Calculated properties

Formula; Space group; System; Functional; Result
W4MoGe5Si5; P1; -; r2SCAN; density of states N(E) averaged over approximately EF ± 0.4 eV 0.151 states/eV per atom
Zr2Ag3; I4/mmm; (110) surface, 9.5 Å film; PBEsol; surface energy 1.55 J/m2